DFT results

amorphous InGaZnO4 (a-InGaZnO4), O atom (neighbours Ga at 1.91 Å (which has 5 O), Zn at 2.01 Å (4 O), In at 2.17 Å (5 O), In at 2.21 Å (5 O); 2.6 Å from the defect) at an O vacancy (charge +2; the missing O was bonded to 2 In, 1 Ga and 1 Zn; nearest metals In at 2.3 Å, Zn at 2.4 Å, In at 2.5 Å, Ga at 2.8 Å and Zn at 3.3 Å), 1 eV broadening applied, energy calibrant: measured ZnO peak; r2SCAN with a full core hole (remark: such values missed their lab check; a learned potential made the glass); O K-edge XANES onset energy at σ = 0.25 Mb 532.39 eV; center of gravity of the O K-edge absorption from 528 to 548 eV 538.43 eV; 1st peak energy in O K-XANES (of 2 peaks) 535.3 eV; energy of the 2nd of 2 peaks in the O K-edge XANES 539.1 eV